1. vacant O site near the junction of SiO2 with the (111) surface of Si, a-SiO2 side, 2.2 Å from interface 2, site with 2 Si nearest neighbors: HISS (remark: one site in one model; one charge is only metastable; the carrier is trapped on other atoms nearby; its rebonding leaves an atom further out short of a bond; the same calculation in HSE06 missed its lab check) transition level above valence band of Si (+1/0) -0.59 eV
2. O interstitial near the interfaces of HfO2 on SiO2 on Si(110), 4.1 Å into the amorphous HfO2 from interface 3, the second interface of SiO2 with HfO2, bonded to 2 Hf + 1 O at charge 0, bonded to 3 Hf at charge -2: TASK (remark: one site in one model; one charge is only metastable; the defect moves or rebonds away from this site; its depth differs with its charge; the same calculation in HSE06 missed its lab check) transition level above valence band of Si (0/-2) -1.94 eV